Computed values

[HISS] BeZn3Se3Te (Pmm2): calculated lowest direct bandgap = 2.762 eV
[LDA] Li3Sn (Fm-3m), at 3 GPa: N(E) within ~0.2 eV of E_F = 0.284 states/eV per atom, average v_F = 8.809 10⁵ m/s